rhombohedral As<sub>2</sub>S<sub>2</sub>Se (R-3m) (+0.75% equibiaxial strain in (0001)) was studied in r²SCAN+D3(BJ), where its electron effective mass m* equals 0.19 m_0.

AsSe (P21/c) was studied in SCAN, where its electron effective mass m* equals 0.61 m_0.

Within mTASK, tetragonal germanium(IV) sulfide (P4<sub>2</sub>/nmc) (at 1 GPa) is found to have an electron effective mass m* of 0.30 m_0.

Within r²SCAN+D3(BJ), monoclinic C<sub>8</sub>H<sub>2</sub>Cl<sub>4</sub>O<sub>4</sub> (C2/m) (remark: doubtful) is found to have an electron effective mass m* of 2.25 m_0.

SSeTeZn3 (Imm2) was studied in BLYP+D3(BJ), where its electron effective mass m* equals 0.11 m_0.

Mg3Zn4Te7 (Cm) was studied in r2SCAN, where its electron effective mass m* equals 0.15 m_0.

tetragonal HgZn<sub>4</sub>SSe<sub>4</sub> (I-4m2) was studied in PBEsol, where its electron effective mass m* equals 0.07 m_0.

half-Heusler ZrPdPb was studied in r2SCAN, where its electron effective mass m* equals 0.53 m_0.

monoclinic C<sub>20</sub>H<sub>12</sub>As<sub>4</sub>S<sub>4</sub> (C2/c) was studied in LDA (remark: doubtful), where its electron effective mass m* equals 2.27 m_0.

Within BLYP, orthorhombic Sn<sub>3</sub>HfO<sub>8</sub> (C222) (in the Sn<sub>3</sub>GeO<sub>8</sub> lattice) is found to have an electron effective mass m* of 0.36 m_0.

Within r²SCAN+D3(BJ), C6H9N3S2 (P21) (remark: doubtful) is found to have an electron effective mass m* of 2.80 m_0.

monoclinic BaClI (C2/m) was studied in r²SCAN+rVV10, where its electron effective mass m* equals 0.97 m_0.

When SiO2 (amorphous) is measured, the electron mass is 0.5 m_e (film, tunnelling effective mass, thermally grown thin oxide, Fowler-Nordheim tunnelling). Within r2SCAN, monoclinic silicon dioxide (Cc) is found to have an electron effective mass m* of 0.55 m_0.

Within rVV10, triclinic C<sub>6</sub>H<sub>12</sub>Se<sub>2</sub> (P-1) is found to have an electron effective mass m* of 2.53 m_0.

Experimentally, unstrained SnS (orthorhombic, Pnma) has an electron mass of 0.45 m_e (density-of-states). α-tin(II) sulfide (-1.6% equibiaxial strain in (001)) was studied in r2SCAN, where its electron effective mass m* equals 0.31 m_0.

trigonal Ga<sub>7</sub>AlTe<sub>2</sub>Se<sub>6</sub> (P3m1) (-1% uniaxial strain parallel to [1-100]) was studied in AK13, where its electron effective mass m* equals 0.60 m_0.

spinel zinc gallium oxide (uniaxial strain ∥ [001]: +1.6%, transverse dimensions constant) was studied in LDA, where its electron effective mass m* equals 0.23 m_0.

Within WC, hexagonal lanthanum(III) oxide (under +1.2% shear between [0001] and [1-100]) (remark: doubtful) is found to have an electron effective mass m* of 1.37 m_0.

Within PBEsol, tetragonal NaAgTlPO<sub>4</sub> (I-4) (in the KNaTlPO<sub>4</sub> lattice) is found to have an electron effective mass m* of 0.64 m_0.

Within HSE06, LiPbBr3 (Pm-3m) is found to have an electron effective mass m* of 0.59 m_0.

Within rev-vdW-DF2, monoclinic TiPtSn<sub>2</sub>S<sub>8</sub> (P2/m) (remark: doubtful: the gap is so narrow that the bands may be inverted) is found to have an electron effective mass m* of 1.00 m_0.

Within TM, monoclinic Al<sub>2</sub>Ti<sub>2</sub>O<sub>7</sub> (C2/c) (at 6 GPa) is found to have an electron effective mass m* of 2.22 m_0.

Within PBEsol, monoclinic H<sub>4</sub>MnO<sub>2</sub>Cl<sub>2</sub> (C2/m) (uniaxial strain ∥ [001]: +3%, transverse dimensions constant) (remark: not the ground state; doubtful) is found to have an electron effective mass m* of 2.44 m_0.

rhombohedral strontium fluorotitanate (R-3m) was studied in r2SCAN, where its electron effective mass m* equals 4.98 m_0.